First-principles data

Crystal & Space group & Case & Method & Work function [eV] \\
\hline
Ba3Sr & Cmcm & (001) surface, 10.3 Å film & DFT-PBEsol & 2.49 \\
Y2GaTe & Cmcm & (001) surface, 6.2 Å film & r2SCAN+SOC & 2.99 \\
Sr2IrZn(11-20) & R3m & slab thickness = 15.1 Å & DFT-HSE06 & 2.83 \\
La3Pt3Ni & Imm2 & (100) surface, 8.1 Å film & DFT-HSE06 & 3.09 \\